First-principles data

[hybrid DFT (HSE06)] ferroelectric orthorhombic HfO2, Zr_Hf-O_i pair, charge -1, spin 1/2, about C1 symmetry, nucleus: O with 1 O at 2.00 Å, 2 Hf at 2.06 to 2.07 Å and 1 Zr at 2.32 Å, part of the defect, 2.0 Å from the atom with the most spin (remark: this charge is never the stable one; the electron may be partly the host's own): ¹⁷O principal hyperfine coupling constant (smallest in magnitude) = -28.2 MHz, ¹⁷O HFC principal value Aii (second largest in magnitude) = -28.7 MHz, largest-magnitude principal value of the ¹⁷O hyperfine tensor = -210 MHz, core correction A1c to the ¹⁷O Fermi-contact hyperfine coupling = 51.6 MHz